Calculated properties

With r²SCAN+rVV10, we obtain for ordered AgAlTe0.5Se1.5 (space group C2) a net magnetization of 0.00 μB per atom.
Calculations on gallium antimonate (GaSbO4) (space group P21/c) with r²SCAN yield a net magnetization of 0.00 μB per atom.